Calculated properties

According to rev-vdW-DF2//r²SCAN+rVV10, the reaction APTES → C9H22NO3Si* + H* (by C-H scission; APTES = (3-aminopropyl)triethoxysilane) on W (110), bare (1.13 nm² surface unit cell) (remark: r2SCAN+rVV10 missed its lab check on barriers) has an activation barrier relative to the adsorbed state of 0.37 eV and a ΔE‡ relative to the separated reactants of -2.09 eV.
According to r²SCAN+rVV10, the SF₄/Si(100) adsorption system, bare p(2×2) substrate with buckled dimers (adsorbed as the whole molecule, 0.85 per square nanometre) (remark: at best metastable, as a reacted form is lower in r2SCAN+rVV10) has a q_ads (Bader, net) of -1.01 e and a VL shift upon adsorption of 0.63 eV.
At the PBEsol level, rs-MgO (16-f.u. supercell, 2 Mg replaced with Be) (-1% equibiaxial strain in the (001) film plane, single quasirandom cell in space group P1, a ≤ b in the pseudocubic frame) (remark: not checked against measurements) shows an a-axis lattice constant of 4.143 Å, a b of 4.157 Å, a lattice parameter c of 4.212 Å, a volume per formula unit of 18.13 Å^3 and a maximum angular distortion of the unit cell from 90° of 0.5 °.
At the r²SCAN-D4//ωB97X-D3(BJ) level, HfF₃(OH) → HfF₂(OH) + F (gas phase) (remark: not checked against measurements) shows a bond dissociation energy D_0 of 6.90 eV.